DFT results

PBEsol predicts that VMnGa [I4mm] (on the lattice of VMnAl) has a lowest ω_opt(Γ) (< 0 if imaginary) of 182.7 1/cm. PET-OMat-S (machine-learned potential) gives Cu2O4Si [I-42d, no. 122] (+1.6% (001) biaxial strain, out-of-plane dimension fixed) a lowest ω_opt(Γ) (< 0 if imaginary) of 65.34 1/cm. PBEsol predicts that Ge2NiRuSr [I-4m2, no. 119] (biaxially strained by -1.5% in the (001) plane) has a lowest ω_opt(Γ) (< 0 if imaginary) of 135.2 1/cm. PBEsol gives BaPPt3 [P4mm, no. 99] a lowest ω_opt(Γ) (< 0 if imaginary) of 77.33 1/cm. PBEsol predicts that Ga2InN3Zr6 [C2/m, no. 12] (lattice parameters set to Zr6AlGa2N3 values) has a lowest ω_opt(Γ) (< 0 if imaginary) of 88.51 1/cm. r²SCAN predicts that O2Sc [P-1, no. 2] (under uniaxial strain of +1% in the [001] direction) has a lowest ω_opt(Γ) (< 0 if imaginary) of 90.37 1/cm. MACE-MPA-0+D3(BJ) (machine-learned potential) gives BaNiO4Sr2 [C2/c, no. 15] (under 7.5 GPa pressure) a lowest ω_opt(Γ) (< 0 if imaginary) of 54.95 1/cm. r²SCAN gives CaZn2PCl3 [Pm] (on the lattice of CaZn2PBr3) a lowest ω_opt(Γ) (< 0 if imaginary) of 35.67 1/cm. PBEsol gives HgTa8 [I4/mmm, no. 139] a lowest ω_opt(Γ) (< 0 if imaginary) of 74.61 1/cm. PBEsol gives C40 Si2V (shear strain of +2.25% between the [11-20] and [1-100] directions) a lowest ω_opt(Γ) (< 0 if imaginary) of 156.1 1/cm. r²SCAN gives ordered YSb0.2As0.8 [Immm, no. 71] a lowest ω_opt(Γ) (< 0 if imaginary) of 71.89 1/cm. r²SCAN predicts that AlEuGe2In [P3m1, no. 156] has a lowest ω_opt(Γ) (< 0 if imaginary) of 67.83 1/cm. PET-OMAD-S (machine-learned potential) gives Au2HgSSe3Sn [Cm, no. 8] a lowest ω_opt(Γ) (< 0 if imaginary) of 28.02 1/cm. LDA predicts that BiLa2Sb [P4/mmm, no. 123] has a lowest ω_opt(Γ) (< 0 if imaginary) of 55.99 1/cm. r²SCAN predicts that chalcopyrite AgInS2 [I-42d] (+2% uniaxial strain along [100], other dimensions held) has a lowest ω_opt(Γ) (< 0 if imaginary) of 33.79 1/cm. r²SCAN predicts that Al4AsIn2P3Sb2 [C2, no. 5] has a lowest ω_opt(Γ) (< 0 if imaginary) of 56.88 1/cm.